Calculated properties

O vacancy near the Si4O5N2-on-Si(001) interface after H addition to the defect, 0.6 Å into the amorphous Si4O5N2 from interface 1 by DFT-r2SCAN (remark: one site in one model; not checked against measurements) → H binding energy (positive if bound) relative to interstitial H 4.3 Å into amorphous Si4O5N2, Fermi level at the VBM of Si 1.83 eV, binding energy of H relative to an interstitial H 4.3 Å into the amorphous Si4O5N2, E_F at midgap of Si (positive = bound) 2.09 eV, H binding energy (positive if bound) relative to interstitial H 4.3 Å into amorphous Si4O5N2, Fermi level at the CBM of Si 2.09 eV